DFT results

Oᵢ in monoclinic zirconia (P2₁/c) (charge -1, spin 1/2, about C1 symmetry, nucleus: Zr with 8 O at 2.06 to 2.37 Å, 2.36 Å from the atom with the most spin) was studied in DD-PBE0 on HSE06 geometries (remark: this charge is never the stable one; the isotropic part lacks core polarization), where its Zr-91 spin-dipolar hyperfine constant A_dip (A∥ = A_iso + 2A_dip) equals -0.44 MHz.
Within HSE06, La on Zr's site in HfZrO4 (Pc) (polar orthorhombic phase, Hf and Zr in alternate (001) planes, charge +1, spin 1, about C1 symmetry, nucleus: Zr with 7 O at 2.02 to 2.28 Å, 6.76 Å from the atom with the most spin) (remark: a lower, rearranged state exists; the defect's images may have set the spin's place; the isotropic part lacks core polarization) is found to have a Zr-91 spin-dipolar hyperfine constant A_dip (A∥ = A_iso + 2A_dip) of -0.41 MHz.
Within HSE06, V_{Si} in tetragonal ZrSiO₄ (zirconium silicate) (I4₁/amd) (charge -3, spin 1/2, about Cs symmetry, nucleus: Zr with 8 O at 2.06 to 2.27 Å, 2.06 Å from the atom with the most spin) (remark: this charge is never the stable one; the isotropic part lacks core polarization) is found to have a Zr-91 spin-dipolar hyperfine constant A_dip (A∥ = A_iso + 2A_dip) of -2.88 MHz.